Calculated properties

At the SevenNet-l3i5 (machine-learned potential) level, a neutral selenium vacancy defect (site 2 of 5) in Hf4TaSe10 (P-3m1) (45-atom host supercell, chemical potentials taken from the elemental phases) (remark: doubtful: it includes the strain energy of another functional's geometry) shows an E_form of 2.8 eV.
According to HSE06, the (110) surface of MoCu4 (I4/mmm) (7.2 Å film) has a calculated bandgap energy of 0.0 eV.
At the r2SCAN level, Ba3PbCa4Te8 (I4/mmm) shows a conduction-band effective mass of 0.40 m_0.
At the LDA level, antimony incorporated on the tellurium sublattice in Cd2HgSe2Te (P3m1) (site fraction 1/4) (remark: doubtful: it includes the strain energy of another functional's geometry) shows a ΔE_sub of 0.8 eV.
According to r2SCAN, a (100)-oriented surface of Sn5Se5S (C2/m) (6.1 Å thick layer) has a vacuum work function of 4.8 eV.
At the PET-OMat-S (machine-learned potential) level, a neutral strontium vacancy defect in Cs2SrMgBi2 (P-4m2) (24-atom host supercell, chemical potentials taken from the elemental phases) shows an E_form of 3.0 eV.
According to optB88-vdW, Pt substituting for Nb in NbO (Pm-3m) (1 in 12) has an electronic DOS in a window of about ±0.4 eV centered on the Fermi energy of 0.434 states/eV per atom.
According to rev-vdW-DF2, a 2D slab of bismoclite (BiOCl) (number of layers: 1) has a ΔH_f of -1.4 eV/atom.
According to HSE12, Nb9Mo7 (Pm-3m) has an electronic DOS in a window of about ±0.4 eV centered on the Fermi energy of 0.628 states/eV per atom.
According to PBEsol+DMFT, Y6CoSb2 (P-62m) has a largest lasting magnetic moment of any d shell in the paramagnetic regime of 0.238 μB, a highest instantaneous on-site magnetic moment of the d electrons of 1.490 μB and a quasiparticle mass renormalisation of 1.068.
At the PBEsol level, rhodium incorporated on the silicon sublattice in tetragonal YSi2 (site fraction 1/20) shows a ΔE_sub of -2.6 eV.
According to HSE06, manganese incorporated on the titanium sublattice in Sn2TiO4 (P42/mbc) (site fraction 1/4) (remark: doubtful: it includes the strain energy of another functional's geometry) has a ΔE_sub of 4.9 eV.
According to PBEsol, gold incorporated on the platinum sublattice (site 2 of 4) in MnFe3Pt4Ni8 (Pmm2) (25% Au doping) has a length of lattice vector a of 3.650 Å, a length of lattice vector b of 3.632 Å, a unit cell dimension c of 14.63 Å, an average nearest-neighbor distance at the 12-coordinate dopant site of 2.637 Å and a volumetric strain based on volume per atom of 0.887 %.
According to PBEsol, selenium incorporated on the nitrogen sublattice (next to 3 Nb and 3 Ta) in Ta2Nb3CN4 (P-6m2) (site fraction 1/16) has an electronic DOS in a window of about ±0.4 eV centered on the Fermi energy of 0.285 states/eV per atom.
According to HSE06, a (110)-oriented surface of Tl2ZrBr6 (C2/m) (11.9 Å thick layer) (remark: doubtful: the cells may differ in a second way, such as a distortion that only some of them made, so their differences needn't come from the stated change) has a VBM depth below vacuum of 7.5 eV.
According to HSE06, Ta6CN2 (P-3m1) has an electronic DOS in a window of about ±0.4 eV centered on the Fermi energy of 0.334 states/eV per atom.
According to DSH, Sr2AuBiO6 (C2/m) has a calculated largest energy gap near the Fermi level of 4.157 eV and a calculated energy of the lowest unoccupied state relative to the highest occupied state of 4.157 eV.
At the rVV10 level, a 2D slab of Bi2S2Te (R-3m) (number of layers: 1) shows an energy of cleavage of 0.4 J m-2.
According to PBEsol, arsenic incorporated on the oxygen sublattice (next to 1 Bi and 2 Mg) in MgBi2O4 (C2/m) (site fraction 1/16) (remark: doubtful) has a calculated largest energy gap near the Fermi level of 0.664 eV.
According to r2SCAN, a neutral cobalt vacancy defect (site 2 of 3) in Ti2MoCo9 (R3m) (36-atom host supercell, chemical potentials taken from the elemental phases) has an E_form of 0.0 eV.
According to r²SCAN+rVV10, Ca2YCu2 (P4/mbm) has an electronic DOS in a window of about ±0.4 eV centered on the Fermi energy of 0.683 states/eV per atom.
According to PET-MAD-S 1.6+D3(BJ) (machine-learned potential), GaAl4As4Sb (I-4m2) has an elastic stiffness coefficient c44 of 49.42 GPa, a ν_H of 0.260, a Vickers hardness predicted by an empirical model of 5.605 GPa, a longitudinal sound velocity v_l (polycrystalline) of 5.231 km/s, a polycrystalline shear wave velocity of 2.979 km/s and an elastic Debye temperature θ_D of 342.8 K.
According to r²SCAN+rVV10, the (010) surface of Ag2Cr2SiS6 (C2/m) (15.4 Å film) (remark: not the ground state; doubtful: it includes the strain energy of another functional's geometry) has a surface energy γ of 0.9 J m-2.
At the rVV10 level, a neutral sulfur vacancy defect (site 2 of 5) in Mo3VS5Se3 (P3m1) (supercell of 36 atoms) shows an electronic DOS in a window of about ±0.4 eV centered on the Fermi energy of 0.224 states/eV per atom, a spin polarization near the Fermi level of -20.28 %, a total magnetization of the cell of 2.708 μB and a largest local spin magnetic moment μ_spin of 0.809 μB.
At the PBEsol level, CoNi3Al3 (Imm2) shows a calculated bandgap energy of 0.0 eV.
At the r2SCAN level, Ba3Au2Ge4 (C2/m) shows a ΔH_f of -0.7 eV/atom.
At the PET-OMAD-S (machine-learned potential) level, HfZr3Pd4Ge4 (Cm) shows a bulk modulus K of 140 GPa.
At the vdW-DF-C09 level, Pd2Au2Ag3 (C2/m) shows an electronic DOS in a window of about ±0.2 eV centered on the Fermi energy of 0.306 states/eV per atom.
At the PET-OMat-S (machine-learned potential) level, V2SeS (Pmc21) shows a V/N of 15 Å^3/atom.
According to r2SCAN, Fe3RhCo2 (P4/mmm) has an electronic DOS in a window of about ±0.2 eV centered on the Fermi energy of 0.573 states/eV per atom, a spin polarization near the Fermi level of -58.20 % and a largest local spin magnetic moment μ_spin of 3.146 μB.
According to HSE06, a sheet of Ni5GaSe2 (I4/mmm) (1 layer) (remark: doubtful) has a vacuum work function of 5.0 eV.
According to rVV10, Ag substituting for Zr in 1T-ZrTe2 (P-3m1) (1 in 9) has an electronic DOS in a window of about ±0.4 eV centered on the Fermi energy of 0.434 states/eV per atom.